Computed values

CrWO3 [P21/c] by r2SCAN+U shifted to the HSE06 gap → RI (long-wavelength limit) 2.60, electronic part of the relative permittivity (εel) 6.76, refractive index at a wavelength of 589 nm 2.86, optical anisotropy Δn in the long-wavelength limit 0.276, refractive-index anisotropy at 589 nm 0.243, E_onset (direct absorption, α = 1/μm) 1.38 eV
Li3BaSb2 [C2/m] by r2SCAN+rVV10 shifted to the HSE06 gap → RI (long-wavelength limit) 3.11, electronic part of the relative permittivity (εel) 9.70, refractive index at a wavelength of 589 nm 3.49, optical anisotropy Δn in the long-wavelength limit 0.281, refractive-index anisotropy at 589 nm 0.490, E_onset (direct absorption, α = 1/μm) 1.17 eV
Y2Bi2O7 [Cm] by r2SCAN shifted to the HSE06 gap → RI (long-wavelength limit) 2.19, electronic part of the relative permittivity (εel) 4.82, refractive index at a wavelength of 589 nm 2.31, optical anisotropy Δn in the long-wavelength limit 0.110, refractive-index anisotropy at 589 nm 0.137, Abbe number 10
BaCu2HfSe4 [I222] by r2SCAN+rVV10 shifted to the HSE06 gap → RI (long-wavelength limit) 2.58, electronic part of the relative permittivity (εel) 6.65, refractive index at a wavelength of 589 nm 2.89, optical anisotropy Δn in the long-wavelength limit 0.033, refractive-index anisotropy at 589 nm 0.141, E_onset (direct absorption, α = 1/μm) 2.25 eV
In2Ga4O9 [P-3c1] by r2SCAN shifted to the HSE06 gap → RI (long-wavelength limit) 1.96, electronic part of the relative permittivity (εel) 3.84, refractive index at a wavelength of 589 nm 2.00, optical anisotropy Δn in the long-wavelength limit 0.033, refractive-index anisotropy at 589 nm 0.033, Abbe number 35
SrSeF6 [Fm-3m] by r2SCAN shifted to the HSE06 gap → RI (long-wavelength limit) 1.50, electronic part of the relative permittivity (εel) 2.26, refractive index at a wavelength of 589 nm 1.53, Abbe number 31, E_onset (direct absorption, α = 1/μm) 5.94 eV, computed blueshift of the absorption onset from the bandgap 0.00 eV
Cs3BiF6 [P21/c] by r2SCAN shifted to the HSE06 gap → RI (long-wavelength limit) 1.55, electronic part of the relative permittivity (εel) 2.40, refractive index at a wavelength of 589 nm 1.57, optical anisotropy Δn in the long-wavelength limit 0.004, refractive-index anisotropy at 589 nm 0.004, Abbe number 49
K2MnBr5 [I4mm] by r2SCAN+U+rVV10 shifted to the HSE06 gap → RI (long-wavelength limit) 2.36, electronic part of the relative permittivity (εel) 5.58, refractive index at a wavelength of 589 nm 1.31, optical anisotropy Δn in the long-wavelength limit 0.647, refractive-index anisotropy at 589 nm 0.219, E_onset (direct absorption, α = 1/μm) 1.20 eV
AgAlSe2 [P3m1] by r2SCAN shifted to the HSE06 gap → RI (long-wavelength limit) 2.81, electronic part of the relative permittivity (εel) 7.92, refractive index at a wavelength of 589 nm 3.16, optical anisotropy Δn in the long-wavelength limit 0.136, refractive-index anisotropy at 589 nm 0.091, E_onset (direct absorption, α = 1/μm) 2.04 eV; vs experiment: AgAlSe2 (chalcopyrite, I-42d): refractive index = 2.47
Cs2PdNp3O12 [R-3m] by r2SCAN shifted to the HSE06 gap → RI (long-wavelength limit) 2.24, electronic part of the relative permittivity (εel) 5.00, refractive index at a wavelength of 589 nm 2.36, optical anisotropy Δn in the long-wavelength limit 0.116, refractive-index anisotropy at 589 nm 0.147, E_onset (direct absorption, α = 1/μm) 3.18 eV
Rb3Na2NpO6 [C2/m] by r2SCAN shifted to the HSE06 gap+SOC → RI (long-wavelength limit) 1.83, electronic part of the relative permittivity (εel) 3.36, refractive index at a wavelength of 589 nm 1.88, optical anisotropy Δn in the long-wavelength limit 0.010, refractive-index anisotropy at 589 nm 0.010, Abbe number 20
La2Mo3O12 [C2/c] by r2SCAN shifted to the HSE06 gap → RI (long-wavelength limit) 2.04, electronic part of the relative permittivity (εel) 4.17, refractive index at a wavelength of 589 nm 2.10, optical anisotropy Δn in the long-wavelength limit 0.047, refractive-index anisotropy at 589 nm 0.051, Abbe number 28
BaGa2As2 [P2/m] by r2SCAN+rVV10 shifted to the HSE06 gap → RI (long-wavelength limit) 3.52, electronic part of the relative permittivity (εel) 12.4, refractive index at a wavelength of 589 nm 4.40, optical anisotropy Δn in the long-wavelength limit 0.133, refractive-index anisotropy at 589 nm 0.326, E_onset (direct absorption, α = 1/μm) 0.95 eV
Ca2LaTaN4 [Pmn21] by r2SCAN shifted to the HSE06 gap → RI (long-wavelength limit) 2.31, electronic part of the relative permittivity (εel) 5.32, refractive index at a wavelength of 589 nm 2.42, optical anisotropy Δn in the long-wavelength limit 0.050, refractive-index anisotropy at 589 nm 0.070, Abbe number 16
Pa2PuO7 [R-3m] by r2SCAN shifted to the HSE06 gap → RI (long-wavelength limit) 2.23, electronic part of the relative permittivity (εel) 4.97, refractive index at a wavelength of 589 nm 2.29, optical anisotropy Δn in the long-wavelength limit 0.064, refractive-index anisotropy at 589 nm 0.069, Abbe number 26
Rb2VI4Cl2 [C2/m] by r2SCAN+U+rVV10 shifted to the HSE06 gap → RI (long-wavelength limit) 2.24, electronic part of the relative permittivity (εel) 5.03, refractive index at a wavelength of 589 nm 1.89, optical anisotropy Δn in the long-wavelength limit 0.096, refractive-index anisotropy at 589 nm 0.989, E_onset (direct absorption, α = 1/μm) 1.52 eV